First-principles data

We ran SevenNet-0 (machine-learned potential) on SrCaNi4As4 [C2/m] and found that its V/N is 17.2 Å3/atom.